Calculated properties

Compound, Symmetry, Theory, net magnetic moment μ [μB/atom]
SnVRh2, Fm-3m, PBE, 0.65